Crystal  Symmetry  System  Method  Remark  Result
clean (110) surface of RuAl  -  surface Ru atom (bonded to 6 Al and 4 Ru, and to Cl of the adsorbate; 0.1 Å above the adsorbate-free surface's top heavy atom; one of 2 alike) beside intact adsorbed SiH2Cl2, adsorbed at an areal density of 1.00/nm²  r2SCAN ΔSCF on r2SCAN+rVV10 geometries  its lab check passed, but had no case like this; its calibration, in a metal, may not carry over; at best metastable, as a reacted form is lower  Ru 3d5/2 core-level binding energy relative to EF (calibrated against one experimental peak) 278.67 eV
gas-phase ion-pair formation e⁻ + B(O)Me → BO⁻ + CH3⁺ + e⁻  -  -  r2SCAN-D4//ωB97X-D3(BJ)  not checked against measurements  thermodynamic energy threshold E_thr at 0 K 12.44 eV
F-terminated amorphous Al2O3 (7.2 F nm⁻²)  -  surface Al atom (bonded to F and 4 O, and to O of the adsorbate; 1.7 Å below the adsorbate-free surface's top heavy atom) beside intact adsorbed H2O, adsorbed at an areal density of 0.90/nm²  PBEsol ΔSCF on r2SCAN+rVV10 geometries  its lab check passed, but had no case like this; one small patch, and a learned potential made the glass; the surface is metastable, as it has a lower form; a bond of the surface opens  ΔBE(Al 2p3/2) vs. the substrate peak 0.68 eV
amorphous Ga-Zn oxide (Ga:Zn = 2:1)  -  O atom (neighbours Ga at 1.85 Å (which has 3 O), Ga at 1.86 Å (4 O), Zn at 1.90 Å (4 O); 2.89 Å from the defect) at an O vacancy (charge +1; the missing O was bonded to 2 Ga and 1 Zn; nearest metals Ga at 1.6 Å, Zn at 2.0 Å, Ga at 2.5 Å, Zn at 2.9 Å and Ga at 3.1 Å)  HSE06 on r2SCAN geometries  a learned potential made the glass; this form is never the stable one in HSE06  local s spin magnetization inside the PAW sphere 0.005 electrons; spin-up minus spin-down p occupancy of the atom's PAW sphere 0.042 electrons
substrate-free HfO2 film 6 cation layers thick, cut parallel to the (100) plane of the antipolar Pbca crystal  -  indexing cell: 10.0 × 5.2 × 5.0 Å, surface substitution: O → 2 Cl, count on each face: 1 per 26 Å² cell  one-shot HSE06 on r2SCAN+rVV10 orbitals and geometries  this method missed its lab check; the k-mesh can miss a band edge  E_vac − E_VBM(bulk) averaged over both surfaces 9.80 eV
α-cristobalite SiO2(101) with 4.9 single silanols per nm²  -  reaction O-SiMe3* + InMe3 → O-InMe2* + SiMe4 (inhibitor's displacement; following O-H* + SiMe3(NMe2) → O-SiMe3* + HNMe2; the grafted Si is bonded to one O of the surface), 1.63 nm² cell  ωB97M-V//r2SCAN+rVV10  not checked against measurements  energy barrier measured from the adsorbed state 2.29 eV; ΔE‡ measured from the infinitely separated reactants 1.35 eV; reverse barrier from the adsorbed products 2.08 eV; overall energy barrier including desorption (largest rise from any state to a later one) 2.29 eV
Hf-substituted wurtzite AlN (cation-site fraction 6.25%) with compensating cation vacancies (cation-site fraction 2.08%)  -  (0001) film, 0% biaxial strain, one Al44Hf3N48 SQS  r²SCAN  not checked against measurements  longitudinal acoustic velocity along c (open circuit) 9.62 km/s
gas-phase dissociation SnMe3(O2CH) → SnMe2(O2CH) + CH3  -  -  ωB97M-V//ωB97X-D3(BJ)  not checked against measurements  bond dissociation energy (BDE) at 0 K 3.00 eV
h-BN-like GaN with 4.17% Gd substitution on the cation sublattice, layers constrained to be planar  -  fully relaxed, single Ga46Gd2N48 SQS  GGA-PBEsol  not checked against measurements  relative energy with respect to the wurtzite phase 434.6 meV per formula unit
amorphous-phase InGaZnO4  -  In atom (bonded to 4 O and 1 H; to 6 O without the defect; 2.01 Å from the defect) at an O vacancy holding two H (charge 0; as two H on metals; the missing O was bonded to 3 In and 1 Zn; nearest metals Zn at 1.9 Å, In at 2.2 Å, In at 2.2 Å, In at 2.3 Å and Zn at 3.0 Å)  r²SCAN  such values missed their lab check, which had only other elements; a learned potential made the glass  ¹¹⁵In nuclear quadrupole coupling constant (C_Q) 240 MHz; asymmetry parameter η of the electric field gradient tensor 0.76
PbS⁻ → S⁻ + Pb (gas phase)  -  -  ωB97M-V//ωB97X-D3(BJ)  not checked against measurements; an atom's spin-orbit lowering may be too small  ΔE of dissociation at 0 K 2.73 eV
reaction InOF(g) + e⁻ → InO⁺(g, loosely bound complex) + F⁻(g) + e⁻  -  -  PBE0-D3(BJ)//ωB97X-D3(BJ)  not checked against measurements  thermodynamic energy threshold E_thr at 0 K 9.48 eV
Si2N2O  Cmc21  B on Si's site next to a vacancy of N, charge -1, spin 1/2, about C1 symmetry, nucleus: Si with 1 O at 1.65 Å, 2 N at 1.74 to 1.77 Å and 1 Si at 2.48 Å, 3.43 Å from the atom with the most spin  PBEsol on HSE06 geometries  this charge is never the stable one  net spin within the atom's Voronoi cell 0.164 electrons
Mo(110) with one threefold-site O atom per two top-layer Mo atoms (2×1 periodicity)  -  N atom (in C6H18N3Ti; bonded to 2 C and Ti, and to Mo of the surface) of the adsorbed product of the step Ti(NMe2)4 → Ti(NMe2)3* + NMe2*, adsorbed at an areal density of 0.89/nm²  RPBE ΔSCF on r2SCAN+rVV10 geometries  its lab check passed, but had no case like this; the product may have lower forms  N 1s core-level binding energy relative to EF (calibrated against one experimental peak) 398.20 eV
bixbyite In2O3  -  point defect N(i), C2 geometry, q = +3  PBEsol at r2SCAN's lattice  -  mean N–O distance (defect N to 2 O neighbours) 1.272 Å
hexagonal SiC  P63mc, no. 186  4H, biaxial tension, εxx = εyy, σzz = 0, z ⊥ (11-20)  r²SCAN  -  mean in-plane true stress σ∥ (biaxial ε = 0.8%) 4.51 GPa; mean in-plane true stress σ∥ (biaxial ε = 2%) 10.9 GPa; mean in-plane true stress σ∥ (biaxial ε = 4%) 20.3 GPa; mean in-plane true stress σ∥ (biaxial ε = 6%) 28.3 GPa; mean in-plane true stress σ∥ (biaxial ε = 8%) 34.7 GPa; mean in-plane true stress σ∥ (biaxial ε = 10%) 39.8 GPa
N2 on unpassivated CoSi2(111), Si-Co-Si trilayer-terminated  -  non-dissociative adsorption, θ = 0.91 nm⁻²  r2SCAN+rVV10  -  min. d(N–Co), adsorbate N to surface Co 1.81 Å; largest change in N–N bond distance upon adsorption 0.021 Å
isolated Cs atom on a suspended pristine 1H-WSe2 monolayer  -  at the transition state for crossing the sheet  r2SCAN+rVV10  -  deformation energy of the sheet 8.56 eV
gaseous ZnMe(NCMe)  -  name: (acetonitrile)(methyl)zinc  ωB97M-V//ωB97X-D3(BJ)  not checked against measurements  EA (adiabatic, anion made up of loosely associated fragments) 1.08 eV
amorphous-phase Ga2O3  -  O atom (bonded to 3 Ga at 1.82 to 1.92 Å) (the lower in coupling of 2 such), melt-quench model no. 2, without defects  HSE06 on r2SCAN geometries  such values missed their lab check; a learned potential made the glass  ¹⁷O quadrupolar coupling constant C_Q 5.13 MHz
aqueous cleavage of the Sb-O bond of Sb(OH)2-OSb(OH)2 (a cluster model of the native oxide of a III-V compound of Sb) by water  -  associative reaction in pure water with 3 more waters included explicitly  PBE0-D3(BJ)/SMD//B3LYP-D4  this method missed its lab check  product-complex free energy at 25 °C, referenced to the free reactants 12.5 kJ/mol
bare Ir(111)  -  surface Ir atom (bonded to 9 Ir, and to S of the adsorbate; 0.2 Å above the adsorbate-free surface's top heavy atom) beside intact adsorbed SF4, coverage 0.98 per nm²  RPBE ΔSCF on r2SCAN+rVV10 geometries  its lab check passed, but had no case like this; at best metastable, as a reacted form is lower  Ir 4f7/2 core-level binding energy relative to EF (calibrated against one experimental peak) 60.78 eV; ΔBE(Ir 4f7/2) vs. the substrate peak -0.03 eV
oxygen vacancy (V_O) in amorphous indium zinc oxide with In:Zn = 2:1  -  Δμ = 0 relative to ½O2, EF = CBM, sample 7 with 168 atoms  r²SCAN  a learned potential made the glass; not checked against measurements  ΔEf of the most stable configuration among the sites, q = +2 1.29 eV; ΔEf of the most stable configuration among the sites, q = 0 2.46 eV
Br⁻ + SeOBr⁺ ion-pair channel of gas-phase SeOBr2 under electron impact  -  -  ωB97M-V//ωB97X-D3(BJ)  not checked against measurements  thermodynamic energy threshold E_thr at 0 K 7.71 eV